DFT results

At the DFT (PBEsol) level, In2PSb (space group P3m1, No. 156) shows a formation energy of -0.08 eV/atom.